First-principles data

crystal	symmetry	system	theory	formation energy E_f [eV]
MgCd2Zn3S6	Cm	neutral Zn-on-Cd antisite (site 1 of 2), relative to the pure elements, supercell of 36 atoms	r2SCAN	-0.38